- bare CoSi2(111), ending in a Si-Co-Si trilayer, surface Si atom (bonded to 3 Co, and to O of the adsorbate; 0.1 Å above the adsorbate-free surface's top heavy atom) beside intact adsorbed SiMe3(OMe), coverage 0.91 per nm²: r2SCAN+rVV10 d_min(Si–Co) 2.26 Å, longest Si–Co bond length 2.31 Å, Si(surface)-O(adsorbate) bond distance 1.95 Å